DFT results

Crystal & Case & Theory & Remark & Quadrupole coupling C_Q of ²H [MHz] & Field-gradient asymmetry η \\
\hline
amorphous InGaZnO_x (In/Ga/Zn molar ratio 3/2/1) & H atom (neighbours Ga at 1.59 Å (which has 3 O), In at 2.26 Å (6 O); nearest O at 2.35 and 2.47 Å) at interstitial H (charge -1; as H on metal; nearest metals Ga at 1.6 Å, In at 2.3 Å, Zn at 2.7 Å, In at 2.8 Å and In at 3.3 Å) & r2SCAN meta-GGA & such values missed their lab check, which had only other elements; a learned potential made the glass; usually not the lowest form at this charge & 0.063 & 0.22 \\
amorphous oxide of Ga and Zn in the atomic ratio 1:5 & H atom (neighbours Zn at 1.69 Å (which has 3 O), Ga at 1.78 Å (4 O), Zn at 2.24 Å (4 O); nearest O at 2.51 and 2.60 Å) at interstitial H (charge -1; as H on metal; nearest metals Zn at 1.7 Å, Ga at 1.8 Å, Zn at 2.2 Å, Zn at 3.0 Å and Zn at 3.1 Å) & HSE06 on r2SCAN geometries & such values missed their lab check, which had only other elements; a learned potential made the glass; usually not the lowest form at this charge & 0.061 & 0.39 \\
amorphous InGaZnO_x (In/Ga/Zn molar ratio 2/3/1) & H atom (neighbours Ga at 1.62 Å (which has 3 O), In at 2.25 Å (5 O); nearest O at 2.54 and 2.78 Å) at an O vacancy holding one H (charge +1; as H on metal; the missing O was bonded to 1 In and 2 Ga; nearest metals Ga at 1.8 Å, In at 2.2 Å, Ga at 2.5 Å, Ga at 3.4 Å and Ga at 3.8 Å) & HSE06 on r2SCAN geometries & such values missed their lab check, which had only other elements; a learned potential made the glass & 0.070 & 0.20 \\
amorphous InGaZnO_x (In/Ga/Zn molar ratio 1/4/1) & H atom (neighbours Ga at 1.54 Å (which has 3 O); nearest O at 2.31 and 2.63 Å) at an O vacancy with one H 2.0 Å away (charge -1; as H on metal; the missing O was bonded to 1 In and 2 Ga; the metals nearest to the vacant site are Ga at 1.5 Å, In at 1.6 Å, Ga at 2.3 Å, Ga at 3.3 Å and Zn at 3.6 Å) & LAK on r2SCAN geometries & such values missed their lab check, which had only other elements; a learned potential made the glass; metals trap two of the electrons, and in HSE06 such forms are almost never as stable as charge +1 & 0.083 & 0.08 \\
amorphous In-Ga-Zn oxide (In:Ga:Zn = 2:1:3) & H atom (neighbours Zn at 1.67 Å (which has 3 O), In at 1.91 Å (4 O); nearest O at 2.94 and 2.95 Å) at an O vacancy holding one H (charge +1; as H on metal; the missing O was bonded to 1 In and 2 Zn; nearest metals Zn at 1.8 Å, In at 2.0 Å, Zn at 2.6 Å, Zn at 3.4 Å and Zn at 3.4 Å) & LAK on r2SCAN geometries & such values missed their lab check, which had only other elements; a learned potential made the glass & 0.055 & 0.52 \\
amorphous oxide of Ga and Zn in the atomic ratio 5:1 & H atom (neighbours Ga at 1.55 Å (which has 3 O), Zn at 2.02 Å (4 O); nearest O at 2.69 and 2.70 Å) at interstitial H (charge -1; as H on metal; nearest metals Ga at 1.5 Å, Zn at 2.0 Å, Ga at 3.0 Å, Ga at 3.3 Å and Ga at 3.3 Å) & LAK on r2SCAN geometries & such values missed their lab check, which had only other elements; a learned potential made the glass; usually not the lowest form at this charge; includes a lasting rearrangement of the glass & 0.081 & 0.16 \\
amorphous oxide of In and Zn in the atomic ratio 1:1 & H atom (of a hydroxyl; nearest O at 1.004 and 1.69 Å; its O has Zn at 1.98 Å (which has 4 O), In at 2.15 Å (5 O), Zn at 2.20 Å (4 O)) at interstitial H (charge +1; as a hydroxyl; nearest metals Zn at 2.5 Å, Zn at 2.5 Å, In at 2.6 Å, Zn at 2.9 Å and Zn at 2.9 Å) & LAK on r2SCAN geometries & such values missed their lab check, which had only other elements; a learned potential made the glass & 0.185 & 0.01 \\